First-principles data

According to HSE06, the Rh6Nb7 (10-11) surface [R-3m, rhombohedral] (4.4 Å thick film) has a density of states within about 0.2 eV of the Fermi level of 0.912 states/eV per atom.